InS [P-6m2, #187] (at 1.5 gigapascals) was studied in DFT-LDA, where its enthalpy with the C2/m phase taken as zero equals 35.06 meV per atom.